Zn diffusion along the coincidence-site-lattice interface between Cu(111) and β-Si₃N₄(0001), commensurate 9:1 interface supercell, rotated 0°, Si₃N₄ strained -0.3%/-0.3% | r2SCAN (remark: this method missed its lab check; an idealized interface) | relative energy of substitutional Zn, referenced to the most stable Zn state there 0.00 eV | energy of the Zn_Cu–V_Cu pair relative to the most stable Zn state there 0.71 eV | relative energy of the Zn interstitial or interstitialcy, referenced to the most stable Zn state there 0.58 eV
P_Si associated with H near the interface between SiO₂ and Si(001), model 3, at a depth of 0.3 Å in the Si from interface 1 | HISS (remark: one site in one model; shallow levels aren't counted; the passivant doesn't stay bonded at the defect) | Fermi-level-independent charge state within the band gap of Si 0.00 e